compound, symmetry, functional, volume after relaxation with a machine learning potential [Å^3/atom], formation energy from a machine learning potential at its own optimized geometries [eV per atom], "ML-potential decomposition energy (negative if stable, all structures relaxed with the same potential) [meV/atom]"
NaLiBi, Cmcm, "the learned potential PET-MAD, at its own relaxed structure and not DFT's", 25.44, -0.461, 81
CoAsTe, P2₁3, "the learned potential PET-OMATPES, at its own relaxed structure and not DFT's", 17.82, -0.222, 32
BiAcBr, Cmcm, "the learned potential PET-MAD, at its own relaxed structure and not DFT's", 36.78, -1.535, 30
CaZnSiH, P4/nmm, "the learned potential PET-MAD, at its own relaxed structure and not DFT's", 15.76, -0.368, 103